First-principles data

With r2SCAN+rVV10, we obtain for Sb4Se3 (R-3m, no. 166) (remark: may be too low, without LO-TO splitting) a frequency of the highest phonon mode of 197 cm-1.

With r²SCAN, we obtain for BeSeO3·H2O (P212121, no. 19) a frequency of the highest phonon mode of 3409 cm-1, an ωLO,max at Γ of 3409 cm-1, an average phonon wavenumber of 763 cm-1, a Debye temperature θD from the average phonon frequency of 1463 K, a maximum phonon gap of 1436 cm-1 and a zero-point vibrational energy (ZPVE) of 141.8 meV atom⁻¹.